- the gas-phase dissociative ionization e⁻ + InHF → InF + H⁺ + 2 e⁻: PBE0-D3(BJ)//ωB97X-D3(BJ) (remark: not checked against measurements) thermochemical onset at 0 K 14.34 eV
- Ta2C (P-3m1), dissolved Ag, rich limits set by the pure elements or spontaneous vacancies, ignoring other compounds: RPBE on r2SCAN geometries (remark: not checked against measurements; a lower, disordered structure isn't counted; this route is in doubt) equilibrium activation energy for diffusion by the interstitial mechanism, relative to its most stable site (Ta-rich limit) 6.86 eV, equilibrium activation energy for diffusion by the interstitial mechanism, relative to its most stable site (C-rich limit) 7.85 eV
- a-InZnO (In:Zn = 1:2), O atom (bonded to 3 In and 2 Zn; 3.44 Å from the defect) at interstitial H (charge +1; as a hydroxyl; nearest metals Zn at 2.3 Å, Zn at 2.4 Å, In at 2.4 Å, Zn at 2.4 Å and In at 2.8 Å): HSE06 on r2SCAN geometries (remark: such values missed their lab check; a learned potential made the glass) electric quadrupole coupling constant C_Q of the O-17 nucleus 2.29 MHz
- bare silicon (100) with p(2×2) dimer buckling, recoil ejection of Si from the surface, kick along the outward normal to the Si atom, which has 3 Si-Si bonds to the surface and is outermost, 1.18 nm² cell at 0 K, one trajectory after a recoil of 8.431 eV: r2SCAN molecular dynamics backward pull on the Si atom 7.19 fs into the trajectory 2.66 eV/Å, backward pull on the Si atom 15.01 fs into the trajectory 3.63 eV/Å, backward pull on the Si atom 22.51 fs into the trajectory 3.42 eV/Å, backward pull on the Si atom 33.24 fs into the trajectory 2.00 eV/Å, backward pull on the Si atom 45.96 fs into the trajectory 1.22 eV/Å, backward pull on the Si atom 60.44 fs into the trajectory 0.86 eV/Å
- gas-phase dissociation SeHMe⁻ (in loosely held pieces) → SeH + CH3⁻: ωB97M-V//ωB97X-D3(BJ) (remark: not checked against measurements; the ion is at best metastable) 0 K dissociation energy 2.08 eV
- ionizing collision of an electron with a free TiH3Cl molecule producing TiH3 + Cl⁺ + 2e: PBE0-D3(BJ)//ωB97X-D3(BJ) (remark: not checked against measurements) thermochemical onset at 0 K 17.37 eV
- Si-doped InP (F-43m, 3.1×10²⁰ cm⁻³, 1.56% of In sites substituted), periodic array of neutral dopants, at the undoped r2SCAN+rVV10 lattice, no spin-orbit coupling: TASK on r2SCAN geometries (remark: the same calculation in HSE06 missed its lab check) calculated doped-minus-undoped band gap difference using the host-like band edges -0.070 eV
- amorphous 4:2:3 indium-gallium-zinc oxide, In atom (bonded to 5 O; 3.75 Å from the defect) at an O vacancy (charge +2; the missing O was bonded to 1 In, 1 Ga and 2 Zn; nearest metals Zn at 2.3 Å, Zn at 2.3 Å, Ga at 2.9 Å, Ga at 3.2 Å and In at 3.7 Å): DFT-r2SCAN (remark: such values missed their lab check, which had only other elements; a learned potential made the glass; includes a lasting rearrangement of the glass; the sign means little, as η is near 1) ¹¹⁵In NQCC (C_Q) 144 MHz, ηQ 0.98
- the gas-phase dissociation HfMeCl3 → HfCl3 + CH3: ωB97M-V//ωB97X-D3(BJ) (remark: not checked against measurements) D_0 3.41 eV
- reduced-density amorphous InGaZnO4 (ρ = 4.75 g cm⁻³), O vacancy (charge +1; the missing O was bonded to 2 Ga and 1 Zn; nearest metals Ga at 1.7 Å, Ga at 1.9 Å, Zn at 2.3 Å, Ga at 3.6 Å and In at 3.8 Å): DFT-r2SCAN (remark: not checked against measurements; a learned potential made the glass; this form is never the stable one in HSE06) standard deviation of the complete electron paramagnetic resonance line shape from hyperfine coupling to indium, gallium and hydrogen nuclei 53.8 mT, RMS field spread σB of the whole In, Ga and H EPR hyperfine pattern about its center of gravity (largest single-nucleus contribution excluded) 34.7 mT, fractional spin participation ratio in a supercell of approximately 170 atoms 0.057
- molybdenum disilicide (I4/mmm), freestanding 0.59 nm (101) film, 6 atomic layers, both faces Si-terminated and cut 0.99 Å above the next Mo layer, 300 K, current along [1-1-1]: RPBE on rescaled r2SCAN geometries (remark: not checked against measurements) width-normalised Sharvin conductance GSh/W 4.59 G₀/nm, conductance per unit cross-section in the ballistic limit 0.594 ×10¹⁵ S/m², ballistic G/A as a fraction of the bulk value 4.09, σ/σ_bulk (same constant τ) 2.51
- HfZrO4 (Pc), Fe on Hf's site, polar orthorhombic phase, Hf and Zr in alternate (001) planes, charge -1, spin 5/2, about C1 symmetry, nucleus: O with 1 Fe at 2.01 Å and 2 Zr at 2.02 to 2.15 Å, 2.01 Å from the atom with the most spin: DFT-HSE06 ¹⁷O principal hyperfine coupling constant (smallest in magnitude) -8.44 MHz, intermediate-magnitude principal value of the ¹⁷O hyperfine tensor -9.58 MHz, ¹⁷O A-tensor eigenvalue of largest magnitude -18.6 MHz, A_iso^core(¹⁷O) 3.31 MHz
- vacuum-separated HfO2 (001) slab containing 6 cation planes and constructed from the non-centrosymmetric orthorhombic structure (space group Pca2_1), polar axis c, 1×2 cell, with 2 × (OH⁻ added on the positive face and H⁺ added on the negative face), doped with 2 Sc for Hf and 1 O vacancy per 52 Å² cell, dopants in the middle layers: PBEsol on r2SCAN+rVV10 geometries (remark: not checked against measurements) solution energy (taking up bixbyite Sc2O3 and giving off monoclinic HfO2) 0.029 eV per Sc
- amorphous Si3N4 with 4.3 NH2 and 4.3 NH per nm², carrying the product of N-H* + Mo(NMe2)4 → N-Mo(NMe2)3* + HNMe2, reaction Mo(NMe2)3* + H2 → MoH(NMe2)2* + HNMe2, 1.16 nm² cell: r2SCAN+rVV10 (remark: not checked against measurements; a structure isn't fully relaxed; its edge-sharing tetrahedra may be unusually reactive; one patch of a glass that a learned potential made; the reference surface relaxed to a lower form; the slab has a lower form) reaction energy from the separated reactants to the adsorbed products 0.32 eV, overall reaction energy, separated reactants to separated products 0.91 eV, energy required to desorb the gaseous product 0.59 eV
- gas-phase dissociative electron attachment e⁻ + AlCl(NHtBu) → Al(NHtBu) + Cl⁻: PBE0-D3(BJ)//ωB97X-D3(BJ) (remark: not checked against measurements) thermochemical onset at 0 K -0.07 eV
- 4H-silicon carbide (P6_3mc), Be replacing C, on the quasi-cubic site of C, net spin 3 μB at charge +1 and 2 μB at charge 0: DFT-HSE06 (remark: one charge is never the lowest (negative U); the same atoms are lower as another defect; the spin is unsure; such values missed their lab check) emission linewidth at 0 K for electron capture by the +1 charge state 0.39 eV, luminescence band width at 0 K for capture of a hole by the defect with charge 0 0.40 eV